DFT results

formula	symmetry	system	method	remark	result
Rb$_2$Bi$_4$Se$_7$(001) surface	P2$_1$/m	-	DFT (r2SCAN)	-	surface energy per unit area 0.22 J m-2
BaErCuS$_3$	Cmcm	-	r²SCAN+rVV10	-	formation energy -2.02 eV atom⁻¹
ordered GaAs$_{0.875}$P$_{0.125}$	F$\bar{4}$3m	As-on-Ga antisite defect	the study of a defect in DD-RSH-CAM (with r²SCAN's lattice and size correction)	-	DD-RSH-CAM donor ionization energy 0.80 eV; distance of the deepest charge transition level from the closer band edge, calculated with DD-RSH-CAM 0.80 eV
MnGe$_2$Se$_4$(011) surface	Pnma	-	DFT (r2SCAN)	-	surface energy per unit area 0.30 J m-2
SnGe$_2$O$_6$	C2	-	DFT (r2SCAN)	-	modulus of rigidity (G) 16 GPa; Young's modulus E 42 GPa
Zr$_2$CuSi$_2$(101) surface	C2/m	-	DFT (r2SCAN)	-	E$_{vac}$ − E$_F$ 3.95 eV
SrNi$_4$Sn$_2$	I4/mcm	-	DFT (PBEsol)	-	ρ$_{calc}$ 7.99 g/cm^3; ΔE vs. competing phases -12 meV/atom; DOS at the Fermi level 0.67 per eV per atom
Zr$_3$SiO$_8$	I$\bar{4}$2m	N interstitial	DFT (r2SCAN)	with the framework broken	E$_b$ of one added N atom -4.72 eV